{"compound": "TiGa2", "space_group": "No. 65", "system": "uniaxially strained by -2.4% along [010]", "method": "DFT-r2SCAN", "atomic volume [Å^3/atom]": 15}
{"compound": "CaOsCoC2", "space_group": "No. 119", "method": "MS-PBEl", "calculated energy gap [eV]": 0.0}